Calculated properties

formula  symmetry  theory  result
Tl2Bi3Te5  R-3m  DFT (r2SCAN)  formation energy from the elements -0.3 eV/atom
tetragonal MnIrGa2  I4/mmm  DFT (r2SCAN)  mean atomic volume 14 Å^3/atom
monoclinic SbO(SO4)F  P2_1/c  hybrid DFT (HSE06)  computed Eg (direct) 3.69 eV
tetragonal La4YON4  I4/m  r²SCAN+rVV10  mean atomic volume 17 Å^3/atom